First-principles data

anatase titanium dioxide (No. 141), copper on the titanium site, net spin 2 μB at charge -1 and 1 μB at charge -2
functional: HISS
remark: a lower electronic state was found; such values missed their lab check
free-to-bound emission linewidth at 0 K (electron capture in charge state -1): 0.61 eV